[transition-state theory on r2SCAN+rVV10] clean (0001) surface of ruthenium, reaction [C5H6O2]H* + HfCl4 → [C5H6O2]HfCl3* + HCl at a full inhibitor layer of acetylacetone (enol) (bound by Hacac → C5H7O2* + ½ H2; 2.5 per nm²), 1.57 nm² supercell, gas pressure 10 Pa (remark: not checked against measurements; with estimated vibrations): log10(ν / s⁻¹) of the reaction out of the adsorbed state at 250 °C = 13.1, log k (base 10, k in s⁻¹) for the surface reaction from the adsorbed state at 250 °C = -0.8
[transition-state theory on r2SCAN+rVV10] amorphous SiO2 with 4.1 OH/nm², reaction O-H* + Ru(tmm)(CO)3 → O-Ru(CO)3(tmm·H)* (Ru(tmm)(CO)3 = tricarbonyl(trimethylenemethane)ruthenium) at a full inhibitor layer of butylphosphonic acid (bound by BuPO3H2 + OH* → PC4H10O3* + H2O; 3.4 per nm²), less one molecule per cell,, 1.45 nm² supercell, gas pressure 10 Pa (remark: not checked against measurements; one patch of a glass that a learned potential made; the slab has a lower form; with estimated vibrations): log10(ν / s⁻¹) of the reaction out of the adsorbed state at 250 °C = 11.9, log k (base 10, k in s⁻¹) for the surface reaction from the adsorbed state at 250 °C = -4.0
[transition-state theory on r2SCAN+rVV10] clean (110) surface of tungsten, reaction [C5H14NSi]* + SiH(NMe2)3 → NMe2* + [C5H14NSi]SiH(NMe2)2* (SiH(NMe2)3 = tris(dimethylamino)silane) at a full inhibitor layer of (dimethylamino)trimethylsilane (bound by SiMe3(NMe2) → SiC5H14N* + ½ H2; 2.0 per nm²), 1.48 nm² supercell, gas pressure 10 Pa (remark: not checked against measurements; from a constrained structure, not a true saddle; with estimated vibrations): log10(ν / s⁻¹) of the reaction out of the adsorbed state at 250 °C = 10.3, log k (base 10, k in s⁻¹) for the surface reaction from the adsorbed state at 250 °C = -29.4
[transition-state theory on r2SCAN+rVV10] amorphous Si3N4 with 4.3 NH2 and 4.3 NH per nm², reaction [CH3O3S]* + Hf(NMe2)4 → NMe2* + [CH3O3S]Hf(NMe2)3 (Hf(NMe2)4 = tetrakis(dimethylamido)hafnium) at a full inhibitor layer of methanesulfonic acid (bound by MeSO3H + NH2* → CH3SO3* + NH3; 3.4 per nm²), 1.16 nm² cell, gas at 10 Pa (remark: not checked against measurements; a higher saddle may lie on the way; an unconfirmed saddle; its edge-sharing tetrahedra may be unusually reactive; one patch of a glass that a learned potential made; the slab has a lower form; with estimated vibrations): log10(ν / s⁻¹) of the reaction out of the adsorbed state at 250 °C = 13.1, log k (base 10, k in s⁻¹) for the surface reaction from the adsorbed state at 250 °C = -22.5